PBEsol predicts that randomly distributed substitutional S on Rh sites in cubic rhodium (space group Fm-3m) (c = 2.9/100 per lattice site) (remark: not fully relaxed) has a typical distance from S to the nearest S of 3.95 Å, a typical distance from S to the nearest Rh of 2.30 Å and a typical distance from Rh to the nearest Rh of 2.65 Å.